compound	space group	theory	result
YCoNi2	R3m	DFT (PBE)	mean atomic volume 14.4 Å^3/atom
AlCoTi2	I4/mmm	DFT (LDA)	net spin moment 0.08 μB per atom